Simulation summary

- monoclinic HfO2, carbon–lanthanum complex (CO–LaHf), charge +3, on the O site with 3 Hf at 2.04 to 2.14 Å, atom: Hf with 6 O at 2.07 to 2.22 Å and 1 C at 2.38 Å, 2.2 Å from the defect: DFT-r2SCAN net Bader charge on Hf in the ground state 2.59 e, change in Hf Bader charge relative to the perfect crystal -0.06 e
- beta-Si3N4, germanium–hafnium complex (GeSi–HfSi), charge -2, atom: Hf with 6 N at 1.92 to 2.71 Å, part of the defect: DFT-r2SCAN net Bader charge on Hf in the ground state 2.38 e